Simulation summary

a wurtzite-phase Al0.67Sc0.33N (0001) layer between two grounded Ti-terminated TiN (111) contacts (8 cation planes thick, ordered alloy with zigzag chains of the rarer cation, rock-salt TiN strained to fit the film, abrupt single-domain model, polarized from bottom to top, with one added N atom in the bottom electrode, one per 55 Å², neutral cell, planes counted from the interface that the polarization points away from) was studied in r²SCAN+rVV10 (remark: not checked against measurements; the electrode is strained by up to 5.6%; an electrode reconstructed; the added atom left the layer that it was put in), where its local density of states at the Fermi energy in cation plane 1 equals 0.061 per eV per cation, its local density of states at the Fermi energy in cation plane 2 equals 0.0068 per eV per cation, its local density of states at the Fermi energy in cation plane 3 equals 0.00075 per eV per cation, its local density of states at the Fermi energy in cation plane 4 equals 0.00011 per eV per cation, its local density of states at the Fermi energy in cation plane 5 equals 0.00021 per eV per cation and its local density of states at the Fermi energy in cation plane 6 equals 0.0010 per eV per cation.

Within r²SCAN+rVV10, a w-AlN(0001) capacitor (Al(111) electrodes, shorted, V = 0) (8 cation planes thick, fcc Al strained to fit the film, abrupt single-domain model, polarized from bottom to top, with one N vacancy in the layer of cation plane 4 from the bottom, one per 58 Å², neutral cell, planes counted from the interface that the polarization points away from) (remark: not checked against measurements; an electrode reconstructed) is found to have a local density of states at the Fermi energy in cation plane 1 of 0.0036 per eV per cation, a local density of states at the Fermi energy in cation plane 2 of 0.00038 per eV per cation, a local density of states at the Fermi energy in cation plane 3 of 5.4e-05 per eV per cation, a local density of states at the Fermi energy in cation plane 4 of 3.2e-05 per eV per cation, a local density of states at the Fermi energy in cation plane 5 of 4.4e-05 per eV per cation and a local density of states at the Fermi energy in cation plane 6 of 0.00035 per eV per cation.

a shorted metal/Ga0.67Sc0.33N/metal structure ((0001)-oriented wurtzite film, Hf(0001) electrodes) (8 cation planes, zigzag-ordered minority cations, hcp Hf matched to film, monodomain, layers counted from the P-tail interface) was studied in r²SCAN+rVV10 (remark: not checked against measurements; an interface reacted), where its local density of states at the Fermi energy in cation plane 1 equals 0.31 per eV per cation, its local density of states at the Fermi energy in cation plane 2 equals 0.041 per eV per cation, its local density of states at the Fermi energy in cation plane 3 equals 0.0043 per eV per cation, its local density of states at the Fermi energy in cation plane 4 equals 0.00075 per eV per cation, its local density of states at the Fermi energy in cation plane 5 equals 0.00074 per eV per cation and its local density of states at the Fermi energy in cation plane 6 equals 0.0054 per eV per cation.